Calculated properties

At the r²SCAN level, a Pd-for-Si substitution in zinc-blende Si0.5Ge0.5 (chemically ordered alloy, total spin moment of 1 μ_B in the -1 charge state and 0 μ_B in the -2 charge state) (remark: the spin is unsure; one charge would lose its carrier to a band; the carrier changes its orbital on the way; such barriers missed their lab check, and real ones can be far lower) shows a Marcus capture barrier (electron capture at charge -1) of 0.10 eV and a Marcus capture barrier (hole capture at charge -2) of 1.88 eV. According to r²SCAN, interstitial Mo in Si (total magnetization (μB): 1 for q = +1, 0 for q = 0) (remark: the carrier changes its orbital on the way; such barriers missed their lab check, and real ones can be far lower) has a Marcus capture barrier (electron capture at charge +1) of 1.58 eV and a Marcus capture barrier (hole capture at charge 0) of 0.00 eV. According to DD-r²SCAN, an Os-for-Si substitution in low quartz (SiO2) (M_tot = 0 μ_B at q = 0, M_tot = 1 μ_B at q = -1, metastable state at q = -1) (remark: the spin is unsure; a lower electronic state was found; a real capture probably passes through an excited state; such barriers missed their lab check, and real ones can be far lower) has a Marcus capture barrier (electron capture at charge 0) of 0.44 eV and a Marcus capture barrier (hole capture at charge -1) of 2.49 eV. At the HSE06 level, a vacancy of Zr in HfZrO4 (Pc) (net spin 1 μB at charge -3 and 0 μB at charge -4, in a metastable form at charge -4) (remark: one charge is never the lowest (negative U); the carrier changes its orbital on the way; the host also self-traps holes; such barriers missed their lab check, and real ones can be far lower) shows a Marcus capture barrier (hole capture at charge -4) of 0.01 eV. According to HISS, interstitial H next to a Sr-for-Hf substitution in monoclinic HfO2 (total magnetization (μB): 0 for q = +1, 1 for q = 0) (remark: one charge is never the lowest (negative U); the host also self-traps holes; from an extrapolated curve; such barriers missed their lab check, and real ones can be far lower) has a Marcus capture barrier (hole capture at charge 0) of 0.35 eV. According to HSE06, interstitial Ir in beta-Si3N4 (P63/m) (total magnetization (μB): 1 for q = +2, 2 for q = +1) (remark: a lower electronic state was found; the carrier changes its orbital on the way; such barriers missed their lab check, and real ones can be far lower) has a Marcus capture barrier (electron capture at charge +2) of 2.14 eV and a Marcus capture barrier (hole capture at charge +1) of 0.04 eV. According to r²SCAN, a Fe-for-Al substitution in α-Al2O3 (total magnetization (μB): 5 for q = 0, 4 for q = -1) (remark: such barriers missed their lab check, and real ones can be far lower) has a Marcus capture barrier (electron capture at charge 0) of 1.30 eV, a classical capture barrier from the configuration-coordinate curves (hole capture at charge -1) of 1.83 eV and a Marcus capture barrier (hole capture at charge -1) of 1.65 eV. According to DD-r²SCAN, a Ga vacancy defect in GaN (total magnetization (μB): 3 for q = 0, 2 for q = -1) (remark: the spin is unsure; the carrier changes its orbital on the way; the carrier moves to other atoms on the way, and a lower barrier may exist; such barriers missed their lab check, and real ones can be far lower) has a Marcus capture barrier (hole capture at charge -1) of 0.64 eV. According to HSE06, a F-for-C substitution in 4H-SiC (quasi-cubic C site, spin moment 1 μB in charge state +2 and 0 μB in charge state +1) (remark: one charge is never the lowest (negative U); other motions may carry the capture; such barriers missed their lab check, and real ones can be far lower) has a Marcus capture barrier (electron capture at charge +2) of 0.43 eV. At the DD-r²SCAN level, a Re-for-Ga substitution in InGaZnO4 (P2/m) (cation-ordered structure, total magnetic moment 1 μB for q = +3 and 2 μB for q = +2) (remark: such barriers missed their lab check, and real ones can be far lower) shows a Marcus capture barrier (electron capture at charge +3) of 0.53 eV and a Marcus capture barrier (hole capture at charge +2) of 0.05 eV. According to HSE06, an Os-for-Zr substitution in baddeleyite (ZrO2) (total magnetization (μB): 2 for q = 0, 1 for q = -1) (remark: the host also self-traps holes; such barriers missed their lab check, and real ones can be far lower) has a Marcus capture barrier (hole capture at charge -1) of 2.21 eV. At the HSE06 level, an In vacancy defect in c-In2O3 (6-fold O-coordinated In site, mean distance 2.19 Å, total magnetic moment 3 μB for q = +2 and 2 μB for q = +1) (remark: the same atoms are lower as another defect; the spin is unsure; such barriers missed their lab check, and real ones can be far lower) shows a Marcus capture barrier (electron capture at charge +2) of 0.28 eV. At the HSE06 level, a Ni-for-Ga substitution in monoclinic Ga2O3 (6-fold O-coordinated Ga site, mean distance 2.00 Å, total magnetic moment 0 μB for q = +1 and 1 μB for q = 0) (remark: such barriers missed their lab check, and real ones can be far lower) shows a Marcus capture barrier (electron capture at charge +1) of 1.14 eV. According to DD-r²SCAN, a substitutional Cu dopant in Ge (total magnetization (μB): 2 for q = -1, 1 for q = -2) (remark: the spin is unsure; depends on the cell's size; such barriers missed their lab check, and real ones can be far lower) has a Marcus capture barrier (electron capture at charge -1) of 0.49 eV and a Marcus capture barrier (hole capture at charge -2) of 0.58 eV. At the HISS level, a vacancy of Zn in wurtzite ZnO (P63mc) (net spin 2 μB at charge 0 and 1 μB at charge -1) (remark: such barriers missed their lab check, and real ones can be far lower) shows a Marcus capture barrier (electron capture at charge 0) of 0.36 eV and a Marcus capture barrier (hole capture at charge -1) of 0.02 eV.